Computed values

am-InGaZnO$_4$, O atom (bonded to 1 In, 1 Ga and 1 Zn; 3.16 Å from the defect) at an O vacancy holding one H (charge -1; as H on metal; the missing O was bonded to 2 In and 2 Zn; nearest metals In at 2.0 Å, Zn at 2.0 Å, In at 2.5 Å, Zn at 2.8 Å and Ga at 3.6 Å) by r2SCAN meta-GGA (remark: such values missed their lab check; a learned potential made the glass; it may ionize in a larger cell; metals trap two of the electrons, and in HSE06 such forms are almost never as stable as charge +1) -> ¹⁷O quadrupole coupling constant (C_Q) 4.91 MHz, asymmetry η$_Q$ of the quadrupole coupling tensor 0.35
am-Ga$_2$O$_3$, O atom (neighbours Ga at 1.92 Å (which has 5 O), Ga at 1.96 Å (3 O), Ga at 2.03 Å (5 O), Ga at 2.10 Å (5 O); 3.53 Å from the defect) at an O vacancy (charge 0; the missing O was bonded to 3 Ga; nearest metals Ga at 1.2 Å, Ga at 1.9 Å, Ga at 2.5 Å, Ga at 3.3 Å and Ga at 3.4 Å) by LAK on r²SCAN geometries (remark: such values missed their lab check; a learned potential made the glass; includes a lasting rearrangement of the glass) -> ¹⁷O quadrupole coupling constant (C_Q) -3.76 MHz, asymmetry η$_Q$ of the quadrupole coupling tensor 0.87